[DFT-r2SCAN] CoIr in Pmmn: magnetisation = 1.02 T, spin polarisation at Fermi level = -24 %
[r²SCAN+rVV10] Co2Te in Cmcm, orthorhombic: magnetisation = 0.68 T, spin polarisation at Fermi level = -25 %
[DFT-r2SCAN] Mn3FeS4 in P-43m, cubic: magnetisation = 0.066 T
[DFT-r2SCAN] CoPt2 in I41/amd, tetragonal: magnetisation = 0.77 T, spin polarisation at Fermi level = -40 %
[DFT-r2SCAN] Ti5WCo4 in P4/mmm, tetragonal: magnetisation = 0.25 T, spin polarisation at Fermi level = 40 %
[DFT-r2SCAN] K3Am(PO4)2 in P21/m, monoclinic: magnetisation = 0.35 T
[DFT-r2SCAN] SrCuCrS3 in Cmcm, orthorhombic: magnetisation = 0.31 T
[r²SCAN+rVV10] Cs3CePu2Te6 in C2/m, monoclinic: magnetisation = 0.26 T